According to r2SCAN+rVV10, one adsorbed cobalt atom on a dimerized Si(100)-(2×1) surface whose dimer atoms each carry a single hydrogen atom (remark: this method missed its lab check on metal adatoms; it lies within the top layers, so is no ordinary adatom) has an adsorption energy from the free atom (negative if bound) of -3.490 eV.